KGeF₂Cl in P2₁/m, #11 by PBEsol => shear modulus (Hill average) 6.08 GPa, Young's modulus (Hill average) 15.62 GPa, Poisson's ratio (Hill average) 0.285, longitudinal speed of sound in a polycrystal 2.655 km/s, transverse speed of sound in a polycrystal 1.455 km/s, elastic Debye temperature 173.9 K
AlInPSb in P222₁, #17 by LC-ωPBE => shear modulus (Hill average) 39.78 GPa, Young's modulus (Hill average) 101.8 GPa, Poisson's ratio (Hill average) 0.279, Vickers hardness (empirical estimate) 6.007 GPa
δ-WN by PET-MAD-S 1.6 (machine-learned potential) => shear modulus (Hill average) 134.6 GPa, Young's modulus (Hill average) 357.8 GPa, elastic constant C11 554.8 GPa, elastic constant C12 205.4 GPa, elastic constant C13 251.8 GPa, elastic constant C33 634.7 GPa; vs expt.: WN (phase not stated): Young's modulus = 390 GPa (single crystal)
WCo5Al4 in P4/mmm by PET-OMat-S (machine-learned potential) => shear modulus (Hill average) 112.0 GPa, Young's modulus (Hill average) 281.6 GPa, elastic constant C11 320.4 GPa, elastic constant C12 124.1 GPa, elastic constant C13 146.8 GPa, elastic constant C33 265.6 GPa